Simulation summary

Within r2SCAN+U and HSE06, AgZnFeF6 [P-31c] is found to have a static relative permittivity of 6.8.
Within r2SCAN + SOC, electrons in LiH4IO6·H2O [P-1] is found to have a Seebeck coefficient S at T = 600 K and doping concentration 1e+18 cm⁻³ of -558 μV K⁻¹, a Seebeck coefficient S at T = 600 K and doping concentration 1e+19 cm⁻³ of -361 μV K⁻¹, a Seebeck coefficient S at T = 600 K and doping concentration 1e+20 cm⁻³ of -176 μV K⁻¹ and a Seebeck coefficient S at T = 600 K and doping concentration 1e+21 cm⁻³ of -45 μV K⁻¹.
N-type carriers in TaSe3 [P21/m] was studied in HSE06 + SOC, where its peak thermoelectric power factor per relaxation time at 300 K equals 3.0 ×10¹⁰ W/(m K² s), its peak thermoelectric power factor per relaxation time at 600 K equals 5.7 ×10¹⁰ W/(m K² s) and its peak thermoelectric power factor per relaxation time at 900 K equals 5.6 ×10¹⁰ W/(m K² s).
rutile-type RhO2 was studied in DFT-r2SCAN, where its √⟨u²⟩ per Cartesian component for Rh at 298 K equals 0.046 Å and its √⟨u²⟩ per Cartesian component for O at 298 K equals 0.067 Å.